* Cd3InAlO6 (R3m), neutral Cd vacancy (site 1 of 3), 33-atom cell, from the pure elements: HSE06 hybrid DFT (remark: doubtful: it includes the strain energy of another functional's geometry) E$_{form}$ 5.9 eV
* HSnTi$_3$ (Pm-3m, No. 221), neutral antisite Sn on the Ti sublattice (Sn$_\text{Ti}$), 35-atom simulation cell, with respect to the elemental phases: r2SCAN meta-GGA E$_{form}$ 1.0 eV
* B$_2$CaPt$_6$ (P-31m, No. 162), neutral B-site vacancy (V$_\text{B}$), 27-atom simulation cell, with respect to the elemental phases: HSE06 hybrid DFT (remark: doubtful: it includes the strain energy of another functional's geometry) E$_{form}$ 2.3 eV
* AsCaLi (P4/nmm, No. 129), neutral antisite As on the Li sublattice (As$_\text{Li}$), 24-atom simulation cell, with respect to the elemental phases: HSE06 hybrid DFT (remark: doubtful: it includes the strain energy of another functional's geometry) E$_{form}$ 2.9 eV